Computed values

* polar orthorhombic (Pca21) Hf0.25Zr0.75O2 with Sc on 12.5% of the cation sites and compensating vacancies on 3.12% of the O sites, stress-free, one quasi-random Zr21Hf7Sc4O62 cell: PBEsol (remark: not checked against measurements) ε∞ (mean) 5.31
* HfO₂ (polar orthorhombic, Pca2_1) co-doped with Y on 6.25% and Ce on 3.12% of cation sites, with charge-compensating vacancies on 1.56% of the O sublattice, stress-free, one quasi-random Hf29Y2CeO63 cell: r2SCAN (remark: not checked against measurements) ε∞ (mean) 4.72
* Li-doped monoclinic Hf₀.₅Zr₀.₅O₂ (P21/c) with Li on 6.25% of cation sites and charge-compensating vacancies on 4.69% of O sites, stress-free, one quasi-random Hf15Zr15Li2O61 cell: r2SCAN+rVV10 (remark: not checked against measurements) ε∞ (mean) 4.54
* polar orthorhombic (Pca21) ZrO₂ with Al on 3.12% of the cation sites and V on 3.12% of the cation sites, stress-free, one quasi-random Zr30AlVO64 cell: HSE06 (remark: not checked against measurements) ε∞ (mean) 4.69
* praseodymium-doped tetragonal Hf₀.₅Zr₀.₅O₂ (space group P42/nmc) with Pr on 12.5% of its cation sites and compensating vacancies on 3.12% of its O sites, stress-free, one quasi-random Hf14Zr14Pr4O62 cell: r2SCAN+rVV10 (remark: not checked against measurements; the tetragonal cell is distorted, and is tetragonal only on average) ε∞ (mean) 4.85